Simulation summary

When ordered Sn$_{0.75}$Ge$_{0.25}$O (Cm, #8) is calculated with DFT-PBE (remark: doubtful: it includes the strain energy of another functional's geometry), the E$_{form}$ is -1.09 eV atom⁻¹. We ran DFT-r2SCAN on Ta$_4$BC (P4/mcc, #124) and found that its mass density is 15.61 g/cm³, its mean nearest-neighbour (NN) spacing is 2.421 angstrom, its lattice constant a is 5.663 angstrom and its lattice parameter c is 4.952 angstrom. We ran DFT (LDA) on Bi$_2$Ca$_2$Ba (P$\bar{3}$m1, #164) and found that its softest optical mode frequency at q = 0 (negative if unstable) is 55.70 1/cm. When Au$_3$AgO$_2$ (R$\bar{3}$m, #166) ((0001)-plane biaxial strain: -0.75%) is calculated with DFT-PBEsol, the lattice constant a is 5.951 angstrom, the lattice parameter c is 10.09 angstrom, the mass density is 11.76 g/cm³, the mean nearest-neighbour (NN) spacing is 2.070 angstrom, the shortest Ag nearest-neighbour distance is 2.291 angstrom and the longest Ag–neighbour distance in the first coordination sphere is 2.291 angstrom. When ZrHf$_3$Ba$_4$O$_{10}$S$_2$ (P4mm, #99) ((001)-plane biaxial strain: -1%) is calculated with DFT-PBE, the lattice constant a is 5.899 angstrom, the lattice parameter c is 9.422 angstrom, the mass density is 7.090 g/cm³, the mean nearest-neighbour (NN) spacing is 2.297 angstrom, the shortest Ba nearest-neighbour distance is 2.909 angstrom and the longest Ba–neighbour distance in the first coordination sphere is 2.964 angstrom. We ran DFT-PBE on Zn$_2$AuCr (P4/mmm, #123) (remark: not the ground state) and found that its N(E) within ~0.2 eV of E$_F$ is 0.454 states/eV per atom, its average Fermi velocity is 4.204 10⁵ m/s, its spin polarization P close to the Fermi level is -13.33 % and its largest local magnetic moment (spin contribution) is 2.946 μB. When ZnSrF$_4$ (P4/mmm, #123) is calculated with DFT-r2SCAN (remark: doubtful: it includes the strain energy of another functional's geometry), the E$_{form}$ is -3.26 eV atom⁻¹. We ran GFN1-xTB (tight binding) on a 2D sheet of PtSnZr$_2$Se$_8$ (uniaxial Δa/a$_0$ = +1.6% at fixed transverse dimensions, with a the shortest lattice vector) and found that its E$_{strained}$ − E$_{unstrained}$ is 1.332 meV/atom and its in-plane uniaxial stress (+ tensile, − compressive) is 0.697 N/m. When MoCo (P-6m2) (on the lattice of MoRu) is calculated with DFT-PBEsol, the N(E) within ~0.2 eV of E$_F$ is 1.142 states/eV per atom, the average Fermi velocity is 3.469 10⁵ m/s, the spin polarization P close to the Fermi level is -14.48 % and the largest local magnetic moment (spin contribution) is 0.805 μB. When bcc elemental magnesium is calculated with DFT-PBE, the mass density is 1.770 g/cm³, the mean nearest-neighbour (NN) spacing is 3.094 angstrom, the lattice constant a is 3.572 angstrom and the mean Mg-site bond distance (CN = 8) is 3.094 angstrom. Experimentally, Mg (P63/mmc) has a density of 1.74 g/cm³ (cast). When SbRuO3 (R3c) is calculated with WC, the theoretical electronic band gap is 0.00 eV. When CsCl-type HgLa ((001)-plane biaxial strain: +3%, cell clamped out of plane) is calculated with DFT-PBEsol (remark: without LO-TO splitting), the highest Γ-point phonon frequency is 66 1/cm. We ran revPBE on ordered Ga$_{0.25}$Sc$_{0.75}$N (P$\bar{6}$m2, #187) and found that its theoretical minimum direct band gap is 1.134 eV. When ordered In$_{0.5}$Al$_{0.5}$N (P3m1, #156) (constrained to the GaAlN$_2$ lattice) is calculated with DFT-PBE, the mean nearest-neighbour (NN) spacing is 1.887 angstrom and the mean In-site bond distance (CN = 4) is 2.023 angstrom. When Ni2SeO (P4/mmm) is calculated with WC, the N(E) within ~0.2 eV of E$_F$ is 0.879 states/eV per atom, the average Fermi velocity is 4.383 10⁵ m/s, the spin polarization P close to the Fermi level is -10.44 % and the largest local magnetic moment (spin contribution) is 0.652 μB. We ran DFT-PBEsol on TiHfPb$_2$O$_6$ (P4/mmm, #123) and found that its directionally averaged hole effective mass (harmonic mean) is 0.430 m₀.